{"compound": "HgHI", "space_group": "C2", "method": "HSE06", "calculated direct gap E_g^dir [eV]": 2.78, "calculated E_g (with SOC) [eV]": 2.52, "calculated lowest direct bandgap including spin-orbit interaction [eV]": 2.52}
{"compound": "CoCu2LaBa2O7", "space_group": "Pmmm", "method": "HSE06", "calculated direct gap E_g^dir [eV]": 1.73}
{"compound": "AlFeCoSe4", "space_group": "P4122", "method": "HSE06", "calculated direct gap E_g^dir [eV]": 1.83}
{"compound": "KBe2B2O4(BO3)", "space_group": "Pmn21", "method": "r2SCAN", "calculated direct gap E_g^dir [eV]": 5.59}
{"compound": "InGaCr2O6", "space_group": "R3", "method": "HSE06", "calculated direct gap E_g^dir [eV]": 4.20}
{"compound": "In2FeSe4", "space_group": "I-42m", "method": "HSE06", "calculated direct gap E_g^dir [eV]": 1.84}
{"compound": "CuAg2NaCl6", "space_group": "P1", "method": "HSE06", "calculated direct gap E_g^dir [eV]": 1.11}
{"compound": "PdPuCl6", "space_group": "C2/m", "method": "HSE06", "calculated direct gap E_g^dir [eV]": 1.99}
{"compound": "LiBH4", "space_group": "Pnma", "method": "HSE06", "calculated direct gap E_g^dir [eV]": 8.43, "calculated E_g (with SOC) [eV]": 8.43}
{"compound": "C6H2CaO4S", "space_group": "Pbcm", "method": "HSE06", "calculated direct gap E_g^dir [eV]": 3.69, "calculated E_g (with SOC) [eV]": 3.67}
{"compound": "FeSrF5", "space_group": "Cm", "method": "r²SCAN+U", "calculated direct gap E_g^dir [eV]": 3.76}
{"compound": "MnAgTlCl6", "space_group": "P312", "method": "HSE06", "calculated direct gap E_g^dir [eV]": 1.22, "calculated E_g (with SOC) [eV]": 0.99}
{"compound": "Fr2LiIrC6N6", "space_group": "Fm-3m", "method": "HSE06", "calculated direct gap E_g^dir [eV]": 6.81, "calculated E_g (with SOC) [eV]": 6.18, "calculated lowest direct bandgap including spin-orbit interaction [eV]": 6.54}
{"compound": "Zn4PbSiTeO10", "space_group": "Pnma", "method": "HSE06", "calculated direct gap E_g^dir [eV]": 4.10, "calculated E_g (with SOC) [eV]": 4.06, "calculated lowest direct bandgap including spin-orbit interaction [eV]": 4.06}
{"compound": "Rb2K3NaCl6", "space_group": "C2/m", "method": "HSE06", "calculated direct gap E_g^dir [eV]": 6.38, "calculated E_g (with SOC) [eV]": 6.34}
{"compound": "TcAgCl5", "space_group": "P-1", "method": "HSE06", "calculated direct gap E_g^dir [eV]": 1.96}